Computed values

Crystal  Case  Method  Remark  Result
substitutional Pd at a top-layer Al site of the Al/Ni-terminated NiAl(110) surface  -  rev-vdW-DF2  -  height of Pd above the clean surface's top atoms -0.04 Å; displacement of Pd from the lattice site 0.04 Å; distance from Pd to the nearest Ni 2.61 Å; distance from Pd to the nearest Al 2.78 Å; Bader charge of Pd -0.59 e; largest displacement of a host atom 0.12 Å
C54-TiSi2(111) slab with one Pd atom substituted at the Ti site 1.8 Å below its Si-terminated surface  lattice constants ordered a < b < c  rev-vdW-DF2  the clean surface is partly reconstructed  height of Pd above the clean surface's top atoms -2.11 Å; displacement of Pd from the lattice site 0.35 Å; distance from Pd to the nearest Si 2.47 Å; Bader charge of Pd -0.64 e; largest displacement of a host atom 0.29 Å
Pd-doped Mo(110) (one substitutional Pd in the topmost layer)  -  rev-vdW-DF2  -  height of Pd above the clean surface's top atoms 0.05 Å; displacement of Pd from the lattice site 0.05 Å; distance from Pd to the nearest Mo 2.73 Å; Bader charge of Pd -0.77 e; largest displacement of a host atom 0.10 Å